DFT results

## interstitial H near the interface of Al2O3 on In-terminated InP(001), 1.5 Å into the InP from interface 2, the lower cation-terminated (001) face of InP against Al2O3, bonded to 1 P at charge +1, bonded to 2 In at charge -1
TASK results
remark: one site in one model; shallow levels aren't counted
stable defect charge at E$_F$ − E$_V$ = 0, with E$_V$ that of InP: 1 e
lowest-energy charge state with the Fermi level at the InP CBM: -1 e